Simulation summary

Formula; Space group; System; Theory; Remark; Result
low quartz (SiO2); -; Al–Al defect pair (Al_Si–Al_Si); HSE06; -; binding energy (neutral defects, positive means attraction) 0.50 eV
rhombohedral LaAlO3; -; H–H defect pair (H_i–H_i); HSE06; -; "binding energy (Fermi level at the valence band maximum, positive means attraction) 0.06 eV; binding energy (Fermi level in the middle of the gap, positive means attraction) 0.06 eV"
bromellite (BeO); -; Li–Li defect pair (Li_Be–Li_Be); r2SCAN; -; binding energy ((Li_Be-Li_Be)^× formed from Li_Be^× + Li_Be^×, positive means attraction) 0.29 eV
monoclinic ZrO2; P21/c; Cl on O's site next to Sr on Zr's site; HSE06; -; "binding energy (Fermi level in the middle of the gap, positive means attraction) 1.04 eV; binding energy (Fermi level at the conduction band minimum, positive means attraction) 0.71 eV"
cubic C; #227; As–P defect pair (As_C–P_C); HSE06; As_C–P_C(-1) is lower with its parts further apart; binding energy (Fermi level at the conduction band minimum, positive means attraction) 0.37 eV
monoclinic HfO2; -; Nb–O defect pair (Nb_Hf–O_i); HSE06; -; binding energy (Fermi level at the host's own trapped hole's level, positive means attraction) -0.39 eV
diamond-cubic Ge; Fd-3m; vacancy of Ge next to a vacancy of Ge; HSE06; -; "binding energy ((v_Ge-v_Ge)^× formed from v_Ge^× + v_Ge^×, positive means attraction) 1.52 eV; binding energy ((v_Ge-v_Ge)′ formed from v_Ge′ + v_Ge^×, positive means attraction) 1.58 eV"
α-quartz GeO2; #152; P–Y defect pair (P_Ge–Y_Ge); r2SCAN; Y_Ge can rearrange into a lower defect; "binding energy ((P_Ge-Y_Ge)^• formed from P_Ge^• + Y_Ge^×, positive means attraction) 0.82 eV; binding energy ((P_Ge-Y_Ge)^× formed from P_Ge^• + Y_Ge′, positive means attraction) 1.32 eV"